When the reaction AlH3(NMe3) → AlH2(NMe3)* + H* (AlH3(NMe3) = trihydrido(trimethylamine)aluminium) on bare TiN(100) slab (1.16 nm² cell) is calculated with RPBE//r2SCAN+rVV10 (remark: r2SCAN+rVV10 missed its lab check on barriers; its electronic state is in doubt), the activation barrier (from the adsorbed state) is 1.69 eV and the transition-state energy (relative to the separated reactants) is 0.83 eV.